Au4InBi (space group R3), -1.5% uniaxial strain along [0001] by GGA-PBEsol -> lattice constant a 5.596 Å, lattice constant c 13.36 Å, density 15.29 g/cm³, mean distance to the nearest neighbour 2.850 Å, shortest distance from In to its first shell of neighbours 3.015 Å, longest distance from In to its first shell of neighbours 3.572 Å
Ag2VO3 (space group P21/c) by PBE+U -> largest spin moment on one atom 1.060 μB
PtS2 (space group P-3m1), +1.6% biaxial strain in the (0001) plane, other dimensions held by PBE+SOC -> theoretical band gap 0.0 eV; vs observed: unstrained PtS2 (P-3m1): band gap 0.95 eV
Ir4Cd (space group R-3m), biaxial ε_∥ = +1.5%, (0001) plane by vdW-DF -> volume 16 Å³/atom